DFT results

Crystal; Space group; System; Method; Remark; Result
Ba2MgSn6; P-3m1; -; HSE06 hybrid DFT; doubtful: it includes the strain energy of another functional's geometry; formation energy per atom -0.4 eV/atom
Ca3Al2P4; C2/c, #15; aluminum-site lead (Pb_Al), 1 of 8 replaced; N12; -; "total spin moment per cell 0.978 Bohr magnetons; highest spin moment of any atom 0.112 Bohr magnetons"
ZrTaW2C4 (0 1 0) surface; P21/m, #11; 4.7 Å thick; HSE06 hybrid DFT; -; theoretical bandgap 0.0 eV
Ba2Sr3In5Sn; P-6m2, #187; neutral vacancy on the strontium sublattice (V_Sr) (14-fold site), 33-atom supercell, referenced to the pure elements; r2SCAN+SOC; doubtful: it includes the strain energy of another functional's geometry; formation energy E_f 1.2 eV
TaNbWSi6 (1 0 0) surface; Fmm2, #42; 6.9 Å thick; HSE06 hybrid DFT; -; density of states within about 0.2 eV of the Fermi energy 0.400 states/eV per atom
Hf2Pd9Sn; P4/mmm; Au substituting for Pd (site 1 of 4), 1 in 18; r2SCAN+SOC; -; density of states within about 0.4 eV of the Fermi energy 0.235 states/eV per atom
CoPt3 (1 1 0) surface; Pmmm, #47; 8.8 Å thick; vdW-DF; doubtful: it includes the strain energy of another functional's geometry; γ_surf 1.5 J m⁻²
Ti2PSe2; R-3m, #166; -; PBEsol+DMFT; -; "maximum PM-phase persistent d-shell moment 0.079 Bohr magnetons; max. d-shell μ_inst 1.549 Bohr magnetons; quasiparticle mass enhancement 1.124"
Ni5Ge; Cmme, #67; -; r2SCAN meta-GGA; -; magnetic moment 0.3 Bohr magnetons per atom
Nb4Ru5Co; C2/m; (110) surface, 11.9 Å film; optPBE-vdW; doubtful: it includes the strain energy of another functional's geometry; γ_surf 2.7 J m⁻²
Co5Ni2; -; thin film exposing the (001) face, roughly 11 Å in thickness, corresponding to a {210} face of the cubic parent; HISS; -; theoretical bandgap 0.0 eV
Mo2RhNi (1 1 0) surface; Pmmm, #47; 11.0 Å thick; DFT-LDA; doubtful: it includes the strain energy of another functional's geometry; γ_surf 2.8 J m⁻²
tetragonal HfO2 (1 0 0) surface; -; 7.1 Å thick; GGA-PBEsol; doubtful: the cells may differ in a second way, such as a distortion that only some of them made, so their differences needn't come from the stated change; γ_surf 1.2 J m⁻²
SrPb2Te3 (10-10) surface; P-3m1, #164; 11.9 Å thick; r2SCAN meta-GGA; -; EA 4.0 eV
zinc-blende HgS; -; mercury-site cobalt (Co_Hg), 1 of 16 replaced; GGA-PBEsol; -; energy of substitution 0.3 eV
MgHgZnSe3; P3m1, #156; mercury-site indium (In_Hg), 1 of 4 replaced; r2SCAN meta-GGA; -; energy of substitution -0.1 eV